Compound; Space group; System; measured; Functional; Result
Ba3SrTa2O9; P-3m1; -1% biaxial strain in the (0001) plane; -; HSE12s; calculated VBM–CBM gap 5.23 eV
orthorhombic In3AlNSb3; Amm2; -; -; PET-MAD-S 1.6 (machine-learned potential); wavenumber of the lowest-lying optical phonon at the Brillouin zone centre (negative if imaginary) 34.58 cm^-1
cubic Fe7Pt; Im-3m; cell parameters taken from Fe7Ni; -; HSE06 hybrid DFT; calculated VBM–CBM gap 0.00 eV
rhombohedral PbSnS2; R-3m; -; PbSnS2 (teallite, Pnma): density = 6.4 g/cm³; r2SCAN meta-GGA; "unit cell dimension a 4.168 Å; c 40.85 Å; density 6.322 g/cm³; nearest-neighbor distance averaged over all atoms 2.937 Å"